DFT results

| compound | symmetry | functional | result |
|---|---|---|---|
| NaCuPaS3 | No. 63 | DFT-r2SCAN | electron effective mass m_e* along the a direction 2.7 m_e; electron effective mass along b 8.3 m_e; electron mass parallel to the c-axis 10 m_e |
| Sc8SnS4 | I4/m | DFT-r2SCAN | 3d orbital population per Sc atom (occupied states) 2.0; occupied Sc 3d band center relative to the Fermi level -2.07 eV; 5s orbital population per Sn atom (occupied states) 1.5; occupied Sn 5s band center relative to the Fermi level -7.81 eV; 5p orbital population per Sn atom (occupied states) 3.3; occupied Sn 5p band center relative to the Fermi level -2.60 eV |
| LiBeSb | No. 186 | DFT-r2SCAN | 11 component of the elastic stiffness tensor in Voigt notation 133 GPa; 12 component of the elastic stiffness tensor in Voigt notation 30.7 GPa; 13 component of the elastic stiffness tensor in Voigt notation 17.8 GPa; 33 component of the elastic stiffness tensor in Voigt notation 127 GPa; 44 component of the elastic stiffness tensor in Voigt notation 47.0 GPa |
| Ba2Pd6InSn | No. 12 | DFT-r2SCAN | optical absorption per unit volume of a small spherical particle in water between 400 and 700 nm 19 μm²/μm³; optical absorption per unit volume of a small spherical particle in water between 700 and 1350 nm 6.9 μm²/μm³ |